[transition-state theory on RPBE with PBEsol's prefactor] isolated Zn adatom at the B-type step (triangular microfacet) on Ru(0001) (remark: the same calculation in r2SCAN+rVV10 missed its lab check on barriers): hop-over (roll-over) step-descent rate per path at 25 °C = 9.9e+06 s⁻¹, hop-over (roll-over) step-descent rate per path at 100 °C = 1.2e+08 s⁻¹, hop-over (roll-over) step-descent rate per path at 250 °C = 2.1e+09 s⁻¹, hop-over (roll-over) step-descent rate per path at 400 °C = 1e+10 s⁻¹
[transition-state theory on PBEsol] Hf/Rh(100), single adatom at a close-packed step (remark: the same calculation in r2SCAN+rVV10 missed its lab check on barriers): hop-over (roll-over) step-descent rate per path at 25 °C = 5.4e-18 s⁻¹, hop-over (roll-over) step-descent rate per path at 100 °C = 4.7e-12 s⁻¹, hop-over (roll-over) step-descent rate per path at 250 °C = 2.7e-05 s⁻¹, hop-over (roll-over) step-descent rate per path at 400 °C = 0.15 s⁻¹
[transition-state theory on RPBE with r²SCAN+rVV10's prefactor] single Zn adatom at a type-A step edge (square microfacet) of Re(0001) (remark: the same calculation in r2SCAN+rVV10 missed its lab check on barriers): hop-over (roll-over) step-descent rate per path at 25 °C = 5.4e+09 s⁻¹, hop-over (roll-over) step-descent rate per path at 100 °C = 1.8e+10 s⁻¹, hop-over (roll-over) step-descent rate per path at 250 °C = 7.5e+10 s⁻¹
[transition-state theory on RPBE with r²SCAN+rVV10's prefactor] Zr/Pt(100), single adatom at a close-packed step (remark: the same calculation in r2SCAN+rVV10 missed its lab check on barriers; the adatom is metastable, as it's lower once it enters or rearranges the surface): hop-over (roll-over) step-descent rate per path at 25 °C = 1.6e-15 s⁻¹, hop-over (roll-over) step-descent rate per path at 100 °C = 4.9e-10 s⁻¹, hop-over (roll-over) step-descent rate per path at 250 °C = 0.00083 s⁻¹, hop-over (roll-over) step-descent rate per path at 400 °C = 2.4 s⁻¹
[transition-state theory on r²SCAN+rVV10] isolated Ti adatom at the B-type step (triangular microfacet) on Ir(111) (remark: this method missed its lab check on barriers; the program warned about an electronic state): hop-over (roll-over) step-descent rate per path at 25 °C = 7.8 s⁻¹, hop-over (roll-over) step-descent rate per path at 100 °C = 1700 s⁻¹, hop-over (roll-over) step-descent rate per path at 250 °C = 770000 s⁻¹, hop-over (roll-over) step-descent rate per path at 400 °C = 2.3e+07 s⁻¹
[transition-state theory on RPBE with r²SCAN+rVV10's prefactor] Au/Al(100), single adatom at a close-packed step (remark: the same calculation in r2SCAN+rVV10 missed its lab check on barriers): hop-over (roll-over) step-descent rate per path at 25 °C = 440 s⁻¹, hop-over (roll-over) step-descent rate per path at 100 °C = 41000 s⁻¹, hop-over (roll-over) step-descent rate per path at 250 °C = 7.3e+06 s⁻¹, hop-over (roll-over) step-descent rate per path at 400 °C = 1.3e+08 s⁻¹
[transition-state theory on RPBE with PBEsol's prefactor] Pd/V(110), single adatom at a close-packed step (remark: the same calculation in r2SCAN+rVV10 missed its lab check on barriers): hop-over (roll-over) step-descent rate per path at 25 °C = 4e-06 s⁻¹, hop-over (roll-over) step-descent rate per path at 100 °C = 0.014 s⁻¹, hop-over (roll-over) step-descent rate per path at 250 °C = 160 s⁻¹, hop-over (roll-over) step-descent rate per path at 400 °C = 28000 s⁻¹
[transition-state theory on PBEsol with r²SCAN+rVV10's prefactor] Mg/Cu(100), single adatom at a close-packed step (remark: the same calculation in r2SCAN+rVV10 missed its lab check on barriers): hop-over (roll-over) step-descent rate per path at 25 °C = 2500 s⁻¹, hop-over (roll-over) step-descent rate per path at 100 °C = 190000 s⁻¹, hop-over (roll-over) step-descent rate per path at 250 °C = 2.6e+07 s⁻¹, hop-over (roll-over) step-descent rate per path at 400 °C = 4e+08 s⁻¹
[transition-state theory on RPBE with r²SCAN+rVV10's prefactor] isolated Ta adatom at the B-type step (triangular microfacet) on Os(0001) (remark: the same calculation in r2SCAN+rVV10 missed its lab check on barriers): hop-over (roll-over) step-descent rate per path at 25 °C = 3.7e-06 s⁻¹, hop-over (roll-over) step-descent rate per path at 100 °C = 0.014 s⁻¹, hop-over (roll-over) step-descent rate per path at 250 °C = 170 s⁻¹, hop-over (roll-over) step-descent rate per path at 400 °C = 31000 s⁻¹
[transition-state theory on PBEsol] isolated Zr adatom at the B-type step (triangular microfacet) on Pd(111) (remark: the same calculation in r2SCAN+rVV10 missed its lab check on barriers; the adatom is metastable, as it's lower once it enters or rearranges the surface; the program warned about an electronic state): hop-over (roll-over) step-descent rate per path at 25 °C = 4.2e-09 s⁻¹, hop-over (roll-over) step-descent rate per path at 100 °C = 5.6e-05 s⁻¹, hop-over (roll-over) step-descent rate per path at 250 °C = 2.8 s⁻¹, hop-over (roll-over) step-descent rate per path at 400 °C = 1100 s⁻¹
[transition-state theory on r²SCAN+rVV10 with PBEsol's prefactor] a single Co adatom at a close-packed step of Nb(110) (remark: this method missed its lab check on barriers; functionals disagree on its spin; the slab's magnetism may be an artefact): hop-over (roll-over) step-descent rate per path at 25 °C = 1.1e-05 s⁻¹, hop-over (roll-over) step-descent rate per path at 100 °C = 0.033 s⁻¹, hop-over (roll-over) step-descent rate per path at 250 °C = 300 s⁻¹, hop-over (roll-over) step-descent rate per path at 400 °C = 48000 s⁻¹
[transition-state theory on PBEsol with r²SCAN+rVV10's prefactor] isolated Ag adatom at the B-type step (triangular microfacet) on Zn(0001) (remark: the same calculation in r2SCAN+rVV10 missed its lab check on barriers; only a scale, as the barrier is under 3 kT): hop-over (roll-over) step-descent rate per path at 100 °C = 1e+11 s⁻¹, hop-over (roll-over) step-descent rate per path at 250 °C = 2.3e+11 s⁻¹, hop-over (roll-over) step-descent rate per path at 400 °C = 3.5e+11 s⁻¹